Relaxed structures from a DFT study of Be on Si's site at the C core of the basal 90° Shockley partial in SiC (P63mc)

They can include metastable forms and reference structures, such as a clean host or a free molecule. Learned potentials proposed many of the starting structures, and made any amorphous part.

The defect in the dipole's cell (BeC448Si447, charge -1, net moment 1 μB), relaxed in r2SCAN:
896
Lattice="19.5527 -20.1928 -1.5565 17.7566 20.1928 1.5522 0 0 12.3107" pbc="T T T"
C 8.894 -5.499 -0.06
C 17.578 -17.965 -0.01
Si 19.371 -17.343 -0.005
C 19.454 -15.449 -0.006
Si 15.939 -14.796 -0.008
Si 21.244 -14.825 -0.006
C 15.969 -12.906 -0.009
C 21.283 -12.921 -0.009
Si 14.205 -12.275 -0.01
Si 19.513 -12.289 -0.009
Si 24.854 -12.311 -0.016
C 14.204 -10.403 -0.011
C 19.52 -10.396 -0.009
C 24.865 -10.397 -0.011
Si 12.428 -9.79 -0.013
Si 17.742 -9.766 -0.01
Si 23.084 -9.756 -0.009
Si 28.433 -9.762 -0.013
C 12.412 -7.918 -0.018
C 17.721 -7.874 -0.01
C 23.076 -7.844 -0.008
C 28.442 -7.831 -0.007
Si 8.885 -7.346 -0.032
Si 14.171 -7.284 -0.011
Si 19.489 -7.241 -0.009
Si 24.858 -7.199 -0.007
Si 30.235 -7.207 -0.015
C 14.132 -5.411 -0.009
C 19.437 -5.351 -0.008
C 24.829 -5.286 -0.002
C 30.261 -5.288 -0.019
Si 10.65 -4.881 -0.019
Si 5.415 -4.803 -0.016
Si 15.873 -4.748 -0.008
Si 21.201 -4.706 -0.009
Si 32.082 -4.69 -0.009
Si 26.619 -4.618 0.033
C 10.676 -3.056 -0.015
C 5.498 -2.919 -0.012
C 15.774 -2.858 -0.002
C 21.086 -2.811 -0.011
C 32.163 -2.784 -0.014
Si 13.983 -2.253 0.002
Si 3.799 -2.233 0.016
Si 19.264 -2.198 -0.007
Si 24.641 -2.116 0.013
Si 30.375 -2.108 -0.027
C 13.755 -0.369 0.013
C 19.054 -0.313 -0.005
C 36.01 -0.304 -0.002
C 26.564 -2.684 0.093
C 4.066 -0.344 0.076
Si 5.965 0.244 0.141
Si 11.918 0.214 0.083
Si 27.168 0.537 0.372
C 8.091 -3.001 1.36
Si 25.077 0.535 1.404
C 20.23 -17.98 1.537
C 22.118 -15.466 1.534
C 16.805 -15.433 1.53
Si 23.922 -14.852 1.527
Si 18.585 -14.809 1.531
C 13.325 -12.883 1.53
C 18.623 -12.913 1.53
C 23.953 -12.938 1.526
Si 16.856 -12.282 1.529
Si 22.179 -12.296 1.529
C 11.548 -10.411 1.527
C 16.86 -10.399 1.528
C 22.19 -10.394 1.53
C 27.539 -10.407 1.526
Si 9.772 -9.805 1.525
Si 15.084 -9.777 1.528
Si 20.409 -9.762 1.53
Si 25.76 -9.755 1.528
C 9.765 -7.942 1.513
C 15.064 -7.896 1.526
C 20.391 -7.862 1.53
C 25.762 -7.831 1.531
Si 11.529 -7.322 1.527
Si 16.824 -7.257 1.529
Si 22.167 -7.226 1.531
Si 27.549 -7.188 1.537
C 11.51 -5.465 1.53
C 6.265 -5.447 1.518
C 16.773 -5.373 1.531
C 22.119 -5.331 1.532
C 27.557 -5.267 1.548
Si 8.04 -4.852 1.459
Si 13.24 -4.783 1.528
Si 18.526 -4.726 1.531
Si 23.892 -4.676 1.534
Si 29.385 -4.656 1.535
C 2.892 -2.87 1.545
C 13.166 -2.9 1.539
C 18.412 -2.834 1.532
C 23.775 -2.781 1.536
C 29.454 -2.759 1.535
Si 6.389 -2.336 1.534
Si 11.387 -2.286 1.529
Si 16.606 -2.217 1.538
Si 21.937 -2.175 1.532
Si 33.118 -2.174 1.53
C 21.691 -0.293 1.53
C 33.359 -0.281 1.503
Si 19.89 0.328 1.538
Si 35.162 0.336 1.527
Si 29.925 0.394 1.526
C 8.939 2.115 1.466
C 14.374 2.173 1.545
C 19.723 2.22 1.54
Si 10.704 2.728 1.517
Si 16.143 2.816 1.542
Si 21.466 2.865 1.539
Si 31.857 2.893 1.546
C 5.248 4.698 1.542
C 10.687 4.657 1.533
C 16.064 4.709 1.542
C 21.394 4.749 1.545
C 31.92 4.779 1.545
Si 7.06 5.304 1.515
Si 12.459 5.308 1.54
Si 17.833 5.353 1.542
Si 28.425 5.458 1.55
C 7.076 7.232 1.53
C 12.443 7.225 1.542
C 17.796 7.249 1.544
C 23.117 7.283 1.549
C 28.425 7.322 1.544
Si 10.653 7.85 1.54
Si 16.01 7.867 1.544
Si 21.34 7.888 1.546
Si 26.65 7.917 1.55
C 10.658 9.772 1.544
C 16.006 9.763 1.545
C 21.329 9.766 1.544
C 26.643 9.777 1.54
Si 14.228 10.4 1.546
Si 19.558 10.397 1.545
Si 24.868 10.387 1.542
C 14.252 12.308 1.549
C 19.574 12.288 1.547
C 24.868 12.253 1.537
Si 16.041 12.929 1.549
Si 21.35 12.903 1.545
C 21.394 14.783 1.546
Si 27.661 -2.093 1.609
C 11.105 -0.44 1.573
C 1.346 -0.317 1.554
C 16.383 -0.333 1.551
Si 3.16 0.302 1.572
Be 9.421 0.315 1.603
Si 14.548 0.278 1.569
C 3.352 2.195 1.557
C 30.082 2.288 1.56
C 24.909 2.386 1.552
Si 5.187 2.792 1.554
Si 26.661 2.991 1.603
C 26.664 4.846 1.575
Si 23.145 5.404 1.552
C 16.097 14.823 1.552
Si 17.894 15.45 1.553
C 18.006 17.346 1.559
Si 16.258 17.994 1.556
C 28.155 -0.239 1.739
C 6.756 -0.51 1.776
C 8.267 -0.517 2.54
Si 8.809 -2.303 2.911
Si 8.883 -7.333 3.046
C 8.879 -5.476 3.021
Si 10.616 -4.821 3.049
Si 24.682 -2.12 3.045
C 24.409 -0.237 3.001
C 30.819 -0.249 3.017
Si 22.552 0.36 3.048
Si 7.948 2.727 2.973
C 7.946 4.657 3.044
C 17.573 -17.965 3.069
Si 19.367 -17.342 3.074
C 19.451 -15.449 3.071
Si 15.949 -14.783 3.07
Si 21.242 -14.824 3.071
C 15.976 -12.898 3.069
C 21.282 -12.92 3.068
Si 14.208 -12.277 3.07
Si 19.511 -12.289 3.069
Si 24.855 -12.311 3.063
C 14.206 -10.406 3.068
C 19.52 -10.396 3.069
C 24.866 -10.397 3.067
Si 12.431 -9.794 3.065
Si 17.741 -9.767 3.068
Si 23.084 -9.756 3.068
Si 28.432 -9.761 3.067
C 12.419 -7.928 3.06
C 17.72 -7.875 3.068
C 23.076 -7.844 3.069
C 28.442 -7.83 3.076
Si 14.173 -7.283 3.063
Si 19.488 -7.242 3.069
Si 24.859 -7.2 3.07
Si 30.235 -7.207 3.078
C 14.134 -5.409 3.063
C 19.435 -5.353 3.07
C 24.832 -5.289 3.07
C 30.263 -5.289 3.086
Si 5.415 -4.81 3.067
Si 15.873 -4.746 3.069
Si 21.199 -4.708 3.07
Si 32.088 -4.698 3.077
Si 26.622 -4.621 3.077
C 5.502 -2.936 3.076
C 10.572 -2.938 3.057
C 15.771 -2.855 3.075
C 21.08 -2.816 3.07
C 32.183 -2.802 3.081
C 26.572 -2.688 3.08
Si 3.791 -2.244 3.085
Si 13.975 -2.248 3.078
Si 19.261 -2.199 3.072
Si 30.413 -2.112 3.072
C 13.694 -0.37 3.131
C 3.968 -0.347 3.118
C 19.043 -0.316 3.069
C 36 -0.302 3.078
Si 11.791 0.205 3.143
Si 0.505 0.32 3.097
Si 17.238 0.309 3.079
Si 32.563 0.36 3.055
C 6.062 2.136 3.081
C 11.653 2.113 3.082
C 17.066 2.203 3.078
C 22.353 2.247 3.081
C 32.709 2.255 3.079
C 27.525 2.377 3.15
Si 2.488 2.829 3.098
Si 13.437 2.773 3.084
Si 18.82 2.842 3.077
Si 24.068 2.93 3.102
Si 34.485 2.87 3.08
Si 29.276 2.999 3.095
C 13.373 4.677 3.08
C 18.738 4.729 3.08
C 24.029 4.801 3.102
C 29.299 4.85 3.084
Si 9.755 5.275 3.065
Si 15.15 5.33 3.082
Si 20.497 5.373 3.083
Si 25.781 5.445 3.108
Si 31.069 5.436 3.084
C 9.757 7.21 3.078
C 15.12 7.236 3.083
C 20.462 7.262 3.084
C 25.769 7.311 3.092
Si 7.977 7.861 3.074
Si 13.33 7.857 3.082
Si 18.681 7.877 3.082
Si 23.993 7.905 3.087
Si 29.309 7.919 3.084
C 13.331 9.766 3.085
C 18.672 9.765 3.083
C 23.984 9.771 3.081
Si 11.552 10.417 3.083
Si 16.898 10.398 3.084
Si 22.212 10.394 3.083
C 11.569 12.343 3.087
C 16.92 12.297 3.087
C 22.22 12.274 3.083
Si 13.367 12.95 3.086
Si 18.701 12.919 3.086
Si 23.995 12.878 3.076
C 18.756 14.808 3.09
C 13.412 14.851 3.088
Si 20.543 15.431 3.088
Si 15.223 15.467 3.09
C 15.328 17.365 3.092
Si 18.915 17.98 3.098
Si 5.771 0.241 3.156
Si 27.875 0.564 3.445
Si 8.315 0.208 4.301
C 8.059 -3.009 4.5
Si 29.969 0.54 4.475
C 8.784 2.087 4.52
C 20.228 -17.979 4.613
Si 22.037 -17.36 4.617
C 22.117 -15.463 4.61
C 16.803 -15.435 4.609
Si 18.584 -14.811 4.611
Si 23.919 -14.85 4.603
C 13.321 -12.89 4.609
C 18.622 -12.914 4.609
C 23.952 -12.936 4.602
Si 16.857 -12.282 4.609
Si 22.178 -12.296 4.607
C 11.549 -10.411 4.604
C 16.859 -10.399 4.608
C 22.19 -10.394 4.607
C 27.539 -10.408 4.604
Si 9.772 -9.806 4.599
Si 15.084 -9.775 4.606
Si 20.409 -9.761 4.607
Si 25.76 -9.754 4.606
C 9.765 -7.944 4.585
C 15.063 -7.893 4.604
C 20.393 -7.86 4.608
C 25.761 -7.829 4.61
Si 11.528 -7.32 4.589
Si 16.823 -7.256 4.606
Si 22.17 -7.223 4.608
Si 27.544 -7.179 4.615
C 6.258 -5.462 4.6
C 11.508 -5.46 4.581
C 16.773 -5.373 4.607
C 22.126 -5.325 4.609
C 27.535 -5.243 4.627
Si 8.023 -4.86 4.558
Si 13.247 -4.797 4.601
Si 18.525 -4.726 4.609
Si 23.903 -4.669 4.608
Si 29.339 -4.605 4.611
C 2.891 -2.865 4.624
C 13.182 -2.919 4.609
C 18.412 -2.834 4.611
C 23.81 -2.766 4.599
C 29.337 -2.63 4.607
Si 11.411 -2.363 4.618
Si 6.381 -2.293 4.615
Si 16.609 -2.217 4.612
Si 21.949 -2.173 4.602
Si 33.129 -2.175 4.612
C 1.354 -0.317 4.646
C 16.404 -0.332 4.618
C 21.692 -0.293 4.578
C 33.36 -0.282 4.61
Si 14.587 0.284 4.628
Si 19.889 0.327 4.598
Si 35.16 0.336 4.62
Si 25.117 0.387 4.6
C 3.362 2.19 4.642
C 14.394 2.178 4.617
C 19.718 2.22 4.614
C 24.956 2.285 4.633
C 30.14 2.39 4.623
Si 10.672 2.675 4.594
Si 5.201 2.783 4.634
Si 16.155 2.821 4.617
Si 21.459 2.865 4.616
Si 31.891 2.936 4.62
C 10.651 4.618 4.612
C 5.252 4.691 4.623
C 16.07 4.713 4.619
C 21.392 4.751 4.621
C 31.94 4.808 4.621
Si 7.062 5.3 4.595
Si 12.446 5.29 4.615
Si 17.836 5.355 4.62
Si 23.138 5.417 4.628
Si 28.424 5.448 4.633
C 7.077 7.229 4.611
C 12.434 7.215 4.619
C 17.798 7.251 4.621
C 23.114 7.291 4.625
C 28.425 7.315 4.625
Si 10.65 7.852 4.616
Si 16.011 7.868 4.62
Si 21.338 7.891 4.623
Si 26.65 7.916 4.628
C 10.657 9.774 4.621
C 16.007 9.764 4.622
C 21.327 9.768 4.621
C 26.643 9.774 4.617
Si 14.229 10.403 4.622
Si 19.557 10.397 4.623
Si 24.869 10.388 4.619
C 14.251 12.311 4.625
C 19.572 12.287 4.624
C 24.868 12.256 4.614
Si 16.041 12.93 4.625
Si 21.349 12.901 4.623
C 16.096 14.824 4.628
C 21.392 14.781 4.624
Si 17.894 15.451 4.629
C 18.004 17.349 4.635
Si 16.254 17.994 4.633
Si 27.38 -2.064 4.675
C 6.566 -0.4 4.715
Si 3.175 0.298 4.672
Si 26.667 2.973 4.677
C 26.661 4.833 4.65
C 11.018 -0.535 4.821
C 26.892 -0.233 4.8
C 9.478 -0.552 5.512
Si 8.972 -2.385 5.97
C 17.577 -17.966 6.146
C 19.454 -15.449 6.15
Si 15.939 -14.796 6.147
Si 21.244 -14.825 6.15
C 15.969 -12.906 6.146
C 21.283 -12.921 6.147
Si 14.205 -12.275 6.145
Si 19.512 -12.289 6.147
Si 24.853 -12.311 6.141
C 14.204 -10.403 6.144
C 19.521 -10.396 6.146
C 24.865 -10.397 6.145
Si 12.429 -9.79 6.142
Si 17.742 -9.766 6.146
Si 23.084 -9.756 6.146
Si 28.433 -9.762 6.143
C 12.412 -7.919 6.136
C 17.721 -7.874 6.145
C 23.076 -7.844 6.147
C 28.442 -7.83 6.149
Si 8.883 -7.35 6.122
Si 14.171 -7.283 6.142
Si 19.49 -7.241 6.146
Si 24.858 -7.198 6.149
Si 30.235 -7.206 6.141
C 8.89 -5.505 6.095
C 14.132 -5.408 6.144
C 19.438 -5.352 6.147
C 30.261 -5.288 6.137
Si 10.645 -4.886 6.134
Si 5.41 -4.811 6.136
Si 15.874 -4.749 6.146
Si 21.201 -4.706 6.146
Si 32.082 -4.69 6.146
C 10.653 -3.057 6.142
C 5.486 -2.93 6.139
C 21.087 -2.811 6.143
C 32.163 -2.784 6.142
Si 19.266 -2.198 6.147
Si 30.375 -2.108 6.129
C 19.057 -0.313 6.149
C 24.232 -0.261 6.104
C 30.641 -0.216 6.081
Si 22.487 0.35 6.129
Si 32.497 0.37 6.127
C 11.687 2.12 6.138
Si 7.951 2.725 6.096
Si 13.461 2.79 6.148
C 7.953 4.651 6.134
Si 9.757 5.28 6.146
Si 19.37 -17.343 6.152
C 24.829 -5.285 6.153
Si 26.619 -4.618 6.188
C 15.776 -2.859 6.152
C 26.564 -2.684 6.248
Si 13.988 -2.255 6.151
Si 3.789 -2.237 6.17
Si 24.641 -2.116 6.168
C 13.785 -0.368 6.173
C 4.036 -0.344 6.235
C 36.009 -0.304 6.154
Si 11.986 0.225 6.206
Si 0.498 0.322 6.173
Si 17.241 0.31 6.159
C 6.091 2.145 6.194
C 17.067 2.203 6.159
C 22.344 2.246 6.151
C 32.697 2.256 6.158
C 27.513 2.354 6.228
Si 18.822 2.84 6.157
Si 24.063 2.934 6.155
Si 29.267 2.947 6.177
Si 34.481 2.867 6.162
C 13.38 4.687 6.155
C 18.739 4.728 6.159
C 24.026 4.803 6.16
C 29.292 4.819 6.17
Si 15.156 5.336 6.156
Si 20.498 5.372 6.161
Si 25.781 5.443 6.182
Si 31.062 5.424 6.162
C 9.758 7.212 6.154
C 15.123 7.239 6.159
C 20.462 7.262 6.162
C 25.768 7.309 6.169
Si 7.977 7.863 6.152
Si 13.332 7.857 6.156
Si 18.681 7.877 6.161
Si 23.993 7.904 6.164
Si 29.309 7.92 6.161
C 13.333 9.765 6.16
C 18.672 9.765 6.161
C 23.983 9.77 6.159
Si 11.555 10.413 6.161
Si 16.898 10.398 6.162
Si 22.211 10.392 6.16
C 11.575 12.332 6.165
C 16.919 12.297 6.164
C 22.218 12.27 6.16
Si 13.369 12.947 6.166
Si 18.701 12.919 6.164
Si 23.992 12.869 6.155
C 13.418 14.847 6.17
C 18.754 14.809 6.167
Si 20.542 15.432 6.166
Si 15.226 15.465 6.169
C 15.335 17.364 6.172
Si 18.915 17.98 6.178
Si 5.909 0.247 6.287
Si 27.168 0.537 6.528
Si 9.407 0.208 7.333
C 8.072 -3.024 7.523
Si 8.031 -4.871 7.615
Si 25.077 0.534 7.56
C 8.97 2.102 7.574
C 20.23 -17.98 7.694
C 22.118 -15.465 7.691
C 16.805 -15.433 7.686
Si 23.921 -14.852 7.685
Si 18.584 -14.809 7.686
C 13.325 -12.884 7.685
C 18.622 -12.913 7.685
C 23.952 -12.938 7.682
Si 16.856 -12.282 7.684
Si 22.179 -12.296 7.685
C 11.549 -10.412 7.683
C 16.86 -10.399 7.683
C 22.191 -10.394 7.685
C 27.54 -10.408 7.681
Si 9.772 -9.806 7.68
Si 15.084 -9.777 7.683
Si 20.409 -9.762 7.685
Si 25.761 -9.755 7.684
C 9.765 -7.944 7.668
C 15.064 -7.896 7.68
C 20.391 -7.862 7.686
C 25.762 -7.831 7.687
Si 11.53 -7.325 7.68
Si 16.824 -7.257 7.683
Si 22.167 -7.226 7.686
Si 27.549 -7.188 7.692
C 6.258 -5.455 7.674
C 11.511 -5.467 7.682
C 16.775 -5.373 7.684
C 22.119 -5.331 7.687
C 27.557 -5.267 7.704
Si 13.243 -4.788 7.682
Si 18.527 -4.727 7.685
Si 23.892 -4.676 7.69
Si 29.385 -4.656 7.69
C 2.888 -2.871 7.703
C 13.171 -2.899 7.691
C 18.416 -2.834 7.686
C 23.775 -2.781 7.692
C 29.454 -2.759 7.691
Si 6.37 -2.359 7.679
Si 11.396 -2.314 7.673
Si 16.613 -2.217 7.691
Si 21.937 -2.175 7.688
Si 33.118 -2.174 7.685
C 11.157 -0.425 7.731
C 1.34 -0.317 7.714
C 16.399 -0.332 7.705
C 21.691 -0.293 7.685
C 33.359 -0.281 7.659
Si 3.148 0.303 7.733
Si 14.579 0.283 7.724
Si 19.891 0.328 7.694
Si 35.161 0.335 7.684
Si 29.925 0.394 7.681
C 3.35 2.195 7.715
C 14.383 2.177 7.7
C 19.723 2.22 7.696
C 30.082 2.288 7.715
C 24.909 2.386 7.707
Si 5.182 2.797 7.708
Si 10.754 2.755 7.669
Si 16.151 2.82 7.698
Si 21.466 2.865 7.695
Si 31.857 2.893 7.702
C 5.247 4.699 7.699
C 10.688 4.661 7.687
C 16.067 4.712 7.697
C 21.394 4.749 7.701
C 26.663 4.846 7.73
C 31.92 4.779 7.701
Si 7.057 5.306 7.672
Si 12.467 5.313 7.694
Si 17.835 5.354 7.698
Si 23.145 5.404 7.707
Si 28.425 5.458 7.705
C 7.076 7.231 7.688
C 12.443 7.226 7.697
C 17.797 7.25 7.699
C 23.118 7.283 7.704
C 28.425 7.322 7.699
Si 10.653 7.852 7.695
Si 16.011 7.868 7.699
Si 21.34 7.888 7.701
Si 26.65 7.917 7.705
C 10.658 9.773 7.699
C 16.006 9.764 7.701
C 21.328 9.765 7.699
C 26.643 9.776 7.695
Si 14.228 10.4 7.701
Si 19.557 10.396 7.7
Si 24.867 10.385 7.697
C 14.252 12.308 7.704
C 19.572 12.286 7.702
C 24.866 12.251 7.692
Si 16.041 12.929 7.704
Si 21.348 12.9 7.7
C 16.097 14.823 7.707
C 21.389 14.78 7.701
Si 17.894 15.45 7.708
C 18.005 17.346 7.715
Si 16.258 17.994 7.711
Si 27.661 -2.093 7.764
Si 26.661 2.991 7.759
C 6.721 -0.52 7.898
C 28.155 -0.239 7.894
C 8.236 -0.513 8.568
Si 8.81 -2.338 9.067
Si 7.946 2.716 9.14
C 17.573 -17.965 9.225
Si 19.366 -17.342 9.23
C 19.451 -15.448 9.227
Si 15.949 -14.782 9.225
Si 21.242 -14.823 9.227
C 15.976 -12.898 9.225
C 21.281 -12.92 9.224
Si 14.208 -12.277 9.225
Si 19.511 -12.289 9.225
Si 24.856 -12.314 9.218
C 14.206 -10.406 9.223
C 19.52 -10.396 9.224
C 24.867 -10.399 9.222
Si 12.431 -9.795 9.221
Si 17.741 -9.767 9.224
Si 23.085 -9.757 9.224
Si 28.433 -9.761 9.223
C 12.419 -7.928 9.215
C 17.72 -7.875 9.223
C 23.076 -7.845 9.225
C 28.442 -7.83 9.232
Si 8.883 -7.337 9.203
Si 14.174 -7.286 9.217
Si 19.489 -7.242 9.224
Si 24.859 -7.2 9.226
Si 30.235 -7.207 9.233
C 8.879 -5.48 9.177
C 14.138 -5.413 9.215
C 19.435 -5.353 9.226
C 24.832 -5.289 9.226
C 30.263 -5.289 9.242
Si 5.414 -4.814 9.224
Si 10.618 -4.831 9.2
Si 15.876 -4.748 9.223
Si 21.199 -4.708 9.226
Si 32.088 -4.698 9.232
Si 26.622 -4.621 9.233
C 5.5 -2.938 9.234
C 10.579 -2.943 9.202
C 15.779 -2.856 9.226
C 21.08 -2.816 9.226
C 32.182 -2.802 9.237
C 26.571 -2.688 9.235
Si 13.989 -2.251 9.23
Si 3.789 -2.248 9.242
Si 19.262 -2.2 9.228
Si 24.682 -2.12 9.2
Si 30.413 -2.112 9.228
C 19.045 -0.316 9.226
C 35.999 -0.302 9.235
C 24.409 -0.237 9.157
C 30.819 -0.249 9.172
Si 17.243 0.31 9.238
Si 22.551 0.36 9.204
Si 32.563 0.36 9.21
C 6.07 2.129 9.231
C 11.667 2.116 9.235
C 17.068 2.203 9.235
C 22.352 2.246 9.236
C 32.709 2.254 9.235
Si 13.452 2.781 9.241
Si 18.821 2.842 9.233
Si 34.485 2.87 9.235
C 7.954 4.641 9.19
C 13.377 4.681 9.235
C 18.739 4.73 9.236
C 29.299 4.85 9.24
Si 9.759 5.275 9.224
Si 15.154 5.333 9.237
Si 20.498 5.373 9.238
Si 31.069 5.436 9.239
C 9.757 7.208 9.233
C 15.121 7.238 9.238
C 20.462 7.262 9.239
C 25.769 7.311 9.248
Si 7.977 7.861 9.23
Si 13.331 7.858 9.239
Si 18.681 7.877 9.238
Si 23.993 7.905 9.243
Si 29.309 7.919 9.239
C 13.332 9.766 9.24
C 18.672 9.765 9.239
C 23.983 9.77 9.237
Si 11.552 10.417 9.239
Si 16.898 10.398 9.24
Si 22.211 10.392 9.238
C 11.569 12.343 9.243
C 16.919 12.297 9.242
C 22.217 12.271 9.238
Si 13.367 12.95 9.242
Si 18.701 12.918 9.242
Si 23.992 12.871 9.231
C 18.754 14.807 9.245
C 13.412 14.851 9.243
Si 20.541 15.428 9.244
Si 15.223 15.466 9.245
C 15.328 17.365 9.247
C 13.722 -0.368 9.273
C 3.971 -0.35 9.275
Si 5.767 0.236 9.307
Si 11.861 0.213 9.304
Si 0.503 0.321 9.256
C 27.525 2.377 9.305
Si 2.488 2.83 9.256
Si 24.068 2.929 9.257
Si 29.276 2.999 9.25
C 24.029 4.801 9.257
Si 25.781 5.445 9.264
Si 18.912 17.979 9.256
Si 27.874 0.564 9.6
Si 8.342 0.22 10.365
Si 29.969 0.54 10.63
C 9.766 -7.944 10.741
Si 11.529 -7.321 10.745
C 11.511 -5.459 10.735
Si 8.028 -4.86 10.716
C 8.065 -3.001 10.658
C 21.692 -0.293 10.735
C 8.802 2.071 10.677
C 20.229 -17.978 10.767
Si 22.039 -17.36 10.772
C 22.118 -15.464 10.764
C 16.803 -15.435 10.764
Si 23.922 -14.852 10.759
Si 18.584 -14.81 10.766
C 13.322 -12.89 10.764
C 18.622 -12.914 10.764
C 23.953 -12.938 10.757
Si 16.856 -12.282 10.764
Si 22.179 -12.296 10.762
C 11.549 -10.411 10.76
C 16.86 -10.399 10.763
C 22.191 -10.394 10.762
C 27.539 -10.409 10.758
Si 9.773 -9.806 10.756
Si 15.084 -9.775 10.761
Si 20.409 -9.762 10.763
Si 25.761 -9.755 10.761
C 15.063 -7.893 10.76
C 20.393 -7.86 10.763
C 25.761 -7.829 10.765
Si 16.823 -7.256 10.762
Si 22.17 -7.223 10.764
Si 27.544 -7.179 10.771
C 6.262 -5.459 10.756
C 16.773 -5.373 10.763
C 22.126 -5.325 10.764
C 27.534 -5.244 10.783
Si 13.256 -4.806 10.755
Si 18.525 -4.727 10.764
Si 23.903 -4.669 10.763
Si 29.339 -4.605 10.767
C 2.893 -2.865 10.782
C 13.207 -2.934 10.757
C 18.412 -2.835 10.767
C 23.809 -2.766 10.755
C 29.337 -2.63 10.763
Si 11.447 -2.394 10.765
Si 6.388 -2.296 10.771
Si 16.609 -2.218 10.77
Si 21.948 -2.173 10.758
Si 33.128 -2.175 10.767
Si 27.379 -2.064 10.83
C 6.62 -0.403 10.847
C 1.36 -0.317 10.802
C 16.402 -0.333 10.776
C 33.359 -0.282 10.765
Si 3.185 0.298 10.833
Si 14.584 0.283 10.793
Si 19.889 0.327 10.756
Si 35.159 0.337 10.777
Si 25.117 0.387 10.756
C 3.368 2.189 10.797
C 14.393 2.178 10.776
C 19.718 2.22 10.771
C 24.956 2.285 10.789
C 30.14 2.39 10.779
Si 10.683 2.673 10.757
Si 5.209 2.778 10.796
Si 16.154 2.821 10.775
Si 21.459 2.865 10.772
Si 31.891 2.936 10.776
Si 26.667 2.973 10.832
C 10.653 4.615 10.766
C 5.255 4.687 10.777
C 16.069 4.712 10.775
C 21.391 4.751 10.777
C 26.661 4.833 10.806
C 31.939 4.808 10.777
Si 7.067 5.288 10.756
Si 12.448 5.29 10.773
Si 17.836 5.354 10.776
Si 23.138 5.417 10.784
Si 28.424 5.448 10.788
C 7.079 7.222 10.764
C 12.434 7.214 10.774
C 17.798 7.25 10.777
C 23.114 7.291 10.781
C 28.425 7.315 10.78
Si 10.651 7.851 10.773
Si 16.011 7.868 10.777
Si 21.338 7.891 10.779
Si 26.65 7.915 10.783
C 10.657 9.773 10.776
C 16.007 9.764 10.778
C 21.327 9.767 10.777
C 26.643 9.774 10.773
Si 14.229 10.403 10.778
Si 19.557 10.397 10.778
Si 24.868 10.387 10.774
C 14.251 12.311 10.78
C 19.572 12.286 10.78
C 24.867 12.255 10.769
Si 16.041 12.93 10.781
Si 21.348 12.9 10.778
C 16.096 14.824 10.784
C 21.391 14.78 10.78
Si 17.894 15.451 10.785
C 18.004 17.349 10.793
Si 16.254 17.994 10.789
C 11.074 -0.559 10.893
C 26.893 -0.233 10.955
C 9.611 -0.706 11.267
Si 9.014 -2.352 12.124
C 30.641 -0.216 12.237
C 24.232 -0.261 12.259
Si 0.501 0.322 12.328
Si 17.235 0.309 12.318
Si 22.487 0.35 12.284
Si 32.496 0.371 12.283
C 6.1 2.14 12.348
C 11.671 2.112 12.294
C 17.065 2.202 12.316
C 22.344 2.246 12.307
C 32.697 2.256 12.313
Si 7.97 2.692 12.296
Si 13.445 2.782 12.307
Si 18.82 2.839 12.313
Si 24.063 2.934 12.311
Si 29.267 2.947 12.333
Si 34.481 2.867 12.317
C 7.956 4.64 12.287
C 13.376 4.682 12.311
C 18.738 4.728 12.315
C 24.026 4.803 12.315
C 29.292 4.819 12.326
Si 9.756 5.273 12.307
Si 15.152 5.332 12.312
Si 20.497 5.372 12.317
Si 25.781 5.443 12.338
Si 31.062 5.425 12.317
C 9.758 7.209 12.309
C 15.122 7.237 12.314
C 20.462 7.262 12.317
C 25.768 7.309 12.324
Si 7.978 7.86 12.306
Si 13.331 7.856 12.313
Si 18.681 7.877 12.317
Si 23.993 7.904 12.32
Si 29.309 7.92 12.317
C 13.333 9.764 12.315
C 18.672 9.765 12.317
C 23.984 9.77 12.315
Si 11.555 10.412 12.316
Si 16.898 10.398 12.318
Si 22.212 10.392 12.316
C 11.574 12.332 12.32
C 16.919 12.297 12.32
C 22.219 12.271 12.316
Si 13.369 12.947 12.322
Si 18.701 12.919 12.32
Si 23.994 12.871 12.311
C 13.418 14.847 12.325
C 18.755 14.809 12.323
Si 20.543 15.432 12.323
Si 15.226 15.465 12.324
C 15.335 17.364 12.328
Si 18.917 17.98 12.335
C 27.513 2.354 12.384
